Computed values

Task: estimate the HSE06 result for the (010) facet of monoclinic InAgMg2S4 [Cm, monoclinic] (4.1 Å thick film).
Answer: CBM depth below vacuum 3.43 eV

Q: What does HSE06 give for a nickel-for-platinum substitution (NiPt) in tetragonal PtTa [P4/nmm, tetragonal] (1 out of 16)?
A: The N(E) within ~0.4 eV of E_F is 0.351 states/eV per atom.

Task: estimate the r2SCAN result for In substituting for Si in Sc6SiS5 [C2/m] (1 in 4).
Answer: N(E) within ~0.4 eV of E_F 0.432 states/eV per atom

Q: What does MS2 give for CsK3Au4 [Im-3m]?
A: The atomic volume is 32.6 Å³ per atom.

Task: estimate the HSE06 result for a (110)-oriented film of AlYSi (film thickness ~7 Å, plane indexed on the ordered lattice, Cd replacing the outermost Al atoms).
Answer: computed energy band gap 0.00 eV

Q: What does PET-OMat-S (machine-learned potential) give for an arsenic-for-aluminum substitution (AsAl) (next to 9 Al and 3 Mo) in rhombohedral Al5Mo [R-3c, rhombohedral] (1 out of 40)?
A: The ΔE_sub is 0.93 eV.

Q: What does PBEsol give for a neutral Cl vacancy (2-fold site) in KAgCl3 [C2/c] (30-atom cell) (remark: doubtful)?
A: The total spin moment m_s of the cell is 1 μB.

Q: What does PBEsol give for BeTlBr3 [C2/m]?
A: The harmonic average of the effective mass of holes over crystal directions is 1.469 mₑ, the Hill shear modulus is 5.82 GPa, the E_VRH is 14.91 GPa, the Poisson's ratio (Voigt–Reuss–Hill average) is 0.281 and the longitudinal acoustic velocity (polycrystalline average) is 1.898 km/s.

Task: estimate the mBEEF result for a zinc-for-cadmium substitution (ZnCd) (site 3 of 3) in monoclinic Cd5MgTe6 [P2, monoclinic] (1 out of 10).
Answer: computed largest energy gap near the Fermi level 1.482 eV and computed HOMO-LUMO gap 1.482 eV

Q: What does r2SCAN give for HfZrN2O [I4mm]?
A: The atomic volume is 17.5 Å³ per atom.

Q: What does HSE12s give for the (010) facet of monoclinic Pt2La3Ge4 [C2/m, monoclinic] (4.3 Å thick film)?
A: The N(E) within ~0.2 eV of E_F is 0.622 states/eV per atom.

Q: What does PET-OMAD-S (machine-learned potential) give for the (100) facet of tetragonal SnS [I4/m, tetragonal] (11.1 Å thick film)?
A: The specific surface energy is 0.11 J/m^2.

Task: estimate the r2SCAN result for an iron-for-nickel substitution (FeNi) in monoclinic NiSe2O5 [C2/c, monoclinic] (1 out of 4).
Answer: total spin moment m_s of the cell 2 μB and maximum site-projected spin moment 3.561 μB

Task: estimate the rVV10 result for neutral interstitial selenium (Se_i) in trigonal W3TaSe5Te3 [P3m1, trigonal] (48-atom supercell, referenced to the pure elements).
Answer: energy of formation 3.05 eV

Q: What does MACE-MPA-0 (machine-learned potential) give for the (11-20) facet of hexagonal ordered ScP0.5As0.5 [P6_3/mmc, hexagonal] (9.4 Å thick film)?
A: The specific surface energy is 1.29 J/m^2.

Q: What does r2SCAN give for rhombohedral InCdSbSe [R3m, rhombohedral]?
A: The ΔE_f is -0.47 eV atom⁻¹.